Computed values

Crystal, Symmetry, Case, Theory, Workfunction [eV]
(11-22) hexagonal MoSi surface, No. 187, -, r2SCAN, 4.26
(11-24) hexagonal CoSiTh surface, No. 194, -, r2SCAN, 3.16
(211) cubic AlOs2Ti surface, No. 225, -, r2SCAN, 4.48
(211) cubic Ga6Mg4Pt7 surface, No. 229, -, r2SCAN, 4.19
(310) monoclinic ReZr8 surface, No. 12, -, r2SCAN, 4.02
(101) tetragonal Al4NiZn surface, No. 123, ISPIN = 1, r2SCAN, 4.15
(201) tetragonal BiSe2Sn surface, No. 123, -, r²SCAN+rVV10, 4.35
(110) cubic MgPd2Sn surface, No. 225, -, r2SCAN, 4.33